Crystal, Space group, Functional, Remark, Result
tetragonal ZnSc2ZrN4, I-4, r2SCAN, -, hole mass (harmonic mean over directions) 1.983 m_e
rhombohedral In4Al3PAs6, R3m, r2SCAN+D3(BJ), -, hole mass (harmonic mean over directions) 0.190 m_e
tetragonal AgGaSnS4, I-4, r2SCAN+SOC, -, hole mass (harmonic mean over directions) 1.826 m_e
BeZnS2, I-42d, r2SCAN, -, hole mass (harmonic mean over directions) 0.626 m_e
orthorhombic Sr2MgP2, Cmc21, rev-vdW-DF2, -, hole mass (harmonic mean over directions) 0.546 m_e
monoclinic IrSbP, P21/c, LDA, doubtful, hole mass (harmonic mean over directions) 0.442 m_e
triclinic Sr2TlInBr2Cl4, P1, vdW-DF-cx, doubtful: it relaxed to a cell whose proportions differ from the given one's by over 8%, hole mass (harmonic mean over directions) 2.286 m_e; energy of mixing from Sr2TlInBr6 and Sr2TlInCl6 in the R3 structure -1.452 meV/atom
orthorhombic La2OSe2, Ibam, r2SCAN, -, hole mass (harmonic mean over directions) 0.521 m_e
monoclinic Rb2AuAgS2, C2/m, mTASK, doubtful, hole mass (harmonic mean over directions) 0.550 m_e
rhombohedral NaNbO2, R3m, vdW-DF3-opt2, -, hole mass (harmonic mean over directions) 0.690 m_e
orthorhombic CsAlSeS, Ama2, vdW-DF-cx, doubtful, hole mass (harmonic mean over directions) 2.984 m_e
Al2S2Se, Imm2, r2SCAN, -, hole mass (harmonic mean over directions) 0.822 m_e
monoclinic Sr2LuSbO6, C2/m, r2SCAN, doubtful: two programs disagree under PBEsol, hole mass (harmonic mean over directions) 1.401 m_e
NaTaF6, P42/mcm, r2SCAN, -, hole mass (harmonic mean over directions) 4.545 m_e
orthorhombic RbNaAuAs, Ama2, r2SCAN+D4, -, hole mass (harmonic mean over directions) 0.798 m_e
monoclinic Ag2SrI4, C2/m, SCAN, -, hole mass (harmonic mean over directions) 0.877 m_e
triclinic SbAs3N4O4, P1, LDA, -, hole mass (harmonic mean over directions) 1.883 m_e
rhombohedral AcRhH6, R-3m, r2SCAN, -, hole mass (harmonic mean over directions) 0.493 m_e
hexagonal LiMgSb, P63mc, EV93, -, hole mass (harmonic mean over directions) 0.286 m_e
rhombohedral KMg2BO3Br2, R32, r2SCAN, -, hole mass (harmonic mean over directions) 2.272 m_e; highest zone-centre vibration of the computed cell 1269 cm⁻¹
monoclinic InGaAlP3, Cm, PBEsol, -, hole mass (harmonic mean over directions) 0.253 m_e; shear modulus (Hill average) 42.49 GPa; Young's modulus (Hill average) 108.1 GPa; Poisson's ratio (Hill average) 0.272; Vickers hardness (empirical estimate) 6.416 GPa
trigonal Ca2GeS3, P-3m1, MS1, -, hole mass (harmonic mean over directions) 0.770 m_e
monoclinic Rb2AcYSe4, P2/m, rMGGAC, -, hole mass (harmonic mean over directions) 0.658 m_e
PbZn3S2Se2, Cmm2, r2SCAN, -, hole mass (harmonic mean over directions) 0.773 m_e